First-principles data

Calculations on a ruthenium atom occupying a copper lattice site in cuprite (Cu2O) with HSE06 yield a distance from the Ru atom to its nearest neighbour, O (charge +1) of 1.94 Å, a displacement of the Ru atom from the lattice site (charge +1) of 0.00 Å, a distance from the Ru atom to its nearest neighbour, O (charge 0) of 1.97 Å, a displacement of the Ru atom from the lattice site (charge 0) of 0.00 Å, a distance from the Ru atom to its nearest neighbour, O (charge -1) of 1.97 Å and a displacement of the Ru atom from the lattice site (charge -1) of 0.02 Å. With r2SCAN, we obtain for a ruthenium atom occupying a titanium lattice site in rutile TiO2 (P4_2/mnm, No. 136) a distance from the Ru atom to its nearest neighbour, O (charge +1) of 1.94 Å, a displacement of the Ru atom from the lattice site (charge +1) of 0.00 Å, a distance from the Ru atom to its nearest neighbour, O (charge 0) of 1.95 Å, a displacement of the Ru atom from the lattice site (charge 0) of 0.00 Å, a distance from the Ru atom to its nearest neighbour, O (charge -1) of 2.00 Å and a displacement of the Ru atom from the lattice site (charge -1) of 0.00 Å.